* Sr4Pt3P in Pmm2: r2SCAN shortest Pt–P distance 2.40 Å, Pt–Pt nearest-neighbor distance 2.76 Å, shortest Sr–Pt distance 3.00 Å, shortest Sr–P distance 3.03 Å
* Pd4Cu3Ge2 in C2/m, monoclinic: r2SCAN shortest Cu–Ge distance 2.49 Å, shortest Pd–Ge distance 2.55 Å, shortest Pd–Cu distance 2.58 Å
* kröhnkite-type Na2Cd(SO4)2·2H2O: r2SCAN shortest H–O distance 0.98 Å, shortest S–O distance 1.47 Å, shortest Cd–O distance 2.26 Å, shortest Na–O distance 2.35 Å
* Sr2Sc4As3O2 in I4/mmm, tetragonal: r2SCAN shortest Sc–O distance 2.16 Å, shortest Sr–O distance 2.60 Å, shortest Sc–As distance 2.79 Å
* potassium calcium chloride (KCaCl3) in Pm-3m, cubic: r2SCAN+rVV10 shortest Ca–Cl distance 2.66 Å, shortest K–Cl distance 3.76 Å
* Cu2Ag5 in I4/mmm, tetragonal: r2SCAN shortest Cu–Ag distance 2.69 Å, Ag–Ag nearest-neighbor distance 2.85 Å
* Tl3Ni2PaO6 in C2/m, monoclinic: r2SCAN+U shortest Ni–O distance 2.15 Å, shortest Pa–O distance 2.18 Å, shortest Tl–O distance 2.80 Å
* KBe4(BO3)3 in P2/c, monoclinic: r2SCAN shortest B–O distance 1.34 Å, shortest Be–O distance 1.60 Å, shortest K–O distance 2.79 Å
* ordered Sr0.5Ca0.5NiIn2 in Amm2, orthorhombic: r2SCAN shortest Ni–In distance 2.65 Å, shortest Ca–Ni distance 2.96 Å, shortest Sr–Ni distance 2.98 Å
* Mg2NiIrO6 in P2_1/c, monoclinic: r2SCAN+U shortest Ir–O distance 1.91 Å, shortest Ni–O distance 1.98 Å, shortest Mg–O distance 2.03 Å
* In2SnS4 in Pnma, orthorhombic: r2SCAN shortest In–S distance 2.48 Å, shortest Sn–S distance 2.67 Å
* Pd2MnIn in Pmmm, orthorhombic: r2SCAN shortest Pd–Mn distance 2.73 Å, shortest Pd–In distance 2.82 Å
* ScRhSi3 in Cmmm, orthorhombic: r2SCAN shortest Rh–Si distance 2.29 Å, shortest Sc–Si distance 2.95 Å
* Cu3Sn in Pm-3m, cubic: r2SCAN Cu–Cu nearest-neighbor distance 2.71 Å, shortest Cu–Sn distance 2.71 Å
* Cr3MnRh12 in P4/mmm, tetragonal: r2SCAN shortest Cr–Rh distance 2.66 Å, Rh–Rh nearest-neighbor distance 2.67 Å, shortest Mn–Rh distance 2.68 Å
* C12H20N2O2 in P-1, triclinic: r2SCAN+rVV10 shortest H–N distance 1.02 Å, shortest C–H distance 1.08 Å, shortest C–O distance 1.22 Å, shortest C–N distance 1.32 Å